DFT results

We ran r2SCAN meta-GGA on O-vacancy defect in a-In-Ga-Zn-O of metal composition In:Ga:Zn = 1:2:1 (atomic) (Fermi level at the conduction band minimum (CBM), statistics over 32 possible electron trap sites) (remark: a learned potential made the glass; not checked against measurements) and found that its percentage of sites with q = +2 as the lowest-energy charge state is 59 % and its percentage of sites with q = 0 as the lowest-energy charge state is 41 %.